First-principles data

When Sr$_2$NpO$_2$N$_2$ (I4/mmm) is calculated with DFT-r2SCAN, the electron effective mass is 1.60 electron masses.

We ran r²SCAN+rVV10 on Pd(O2)Cl2 (P-1) and found that its electron effective mass is 1.90 electron masses.

When CsAg$_2$GaF$_6$ (R-3) is calculated with DFT-r2SCAN, the electron effective mass is 0.50 electron masses.

We ran DFT-r2SCAN on Ag$_2$MgSnS$_4$ (I-4) and found that its electron effective mass is 0.22 electron masses.

When Na$_8$Mn$_4$O$_{11}$ (P1) is calculated with r²SCAN+U, the electron effective mass is 8.50 electron masses.

We ran DFT-r2SCAN on Gd$_{11}$Y$_5$O$_{24}$ (C2) and found that its electron effective mass is 0.66 electron masses.

We ran r²SCAN+rVV10 on Cs$_2$NaInBr$_4$ (P2/m) and found that its electron effective mass is 0.67 electron masses.

We ran r²SCAN+rVV10 on KLiTeCl$_6$ (P312) and found that its electron effective mass is 1.70 electron masses.

We ran DFT-r2SCAN on Sr2ScHO3 (P4/nmm) and found that its electron effective mass is 2.80 electron masses.

When K$_2$HgF$_6$ (P-3m1) is calculated with DFT-r2SCAN, the electron effective mass is 4.20 electron masses.

When RbIn$_5$Br$_6$ (C2/m) is calculated with r²SCAN+rVV10, the electron effective mass is 0.41 electron masses.

When Cs$_3$Li$_2$GaMo$_4$O$_{16}$ (I-42d) is calculated with DFT-r2SCAN, the electron effective mass is 4.00 electron masses.

We ran DFT-r2SCAN on NaAgInF6 (P42nm) and found that its electron effective mass is 17.00 electron masses.

When K2VP2S7 (C2/m) is calculated with r²SCAN+rVV10, the electron effective mass is 13.00 electron masses.

We ran DFT-r2SCAN on Cu2HgSiS4 (I-42m) and found that its electron effective mass is 0.21 electron masses.

We ran DFT-r2SCAN on Ba$_2$LaCu$_2$TaO$_8$ (P4/mmm) and found that its electron effective mass is 0.98 electron masses.

When RbGeH (P2$_1$/m) is calculated with r²SCAN+rVV10, the electron effective mass is 0.19 electron masses.

When CsRb$_2$Ag$_3$Sb$_2$ (R-3m) is calculated with r²SCAN+rVV10, the electron effective mass is 0.33 electron masses.

We ran r²SCAN+rVV10 on C$_{16}$H$_{14}$N$_2$O$_4$Zn (P-1) and found that its electron effective mass is 47.00 electron masses.

When SnMo5O8 (P21/c) is calculated with r²SCAN+U, the electron effective mass is 6.50 electron masses.

We ran DFT-r2SCAN on NaAcNbN3 (C2/c) and found that its electron effective mass is 0.55 electron masses.

When Th2S5 (Pbcn) is calculated with DFT-r2SCAN, the electron effective mass is 0.63 electron masses.

When Rb$_2$KVS$_4$ (Pmmn) is calculated with r²SCAN+rVV10, the electron effective mass is 1.80 electron masses.

When C$_{12}$H$_{16}$Cu$_2$N$_8$ (Fdd2) is calculated with r²SCAN+rVV10, the electron effective mass is 7.10 electron masses.